We ran PET-OMat-S (machine-learned potential) on IrPrSi (No. 129) and found that its E$_f$ is -0.9 eV per atom.

When Ti$_5$Co$_4$W (No. 123) is calculated with WC (remark: doubtful: it includes the strain energy of another functional's geometry), the E$_f$ is -0.3 eV per atom.

When FeAu12In3 (P4/mmm) is calculated with MACE-MPA-0 (machine-learned potential), the E$_f$ is 0.0 eV per atom.

We ran r2SCAN meta-GGA on In$_2$Ag$_2$Au$_7$ (No. 71) and found that its E$_f$ is -0.1 eV per atom.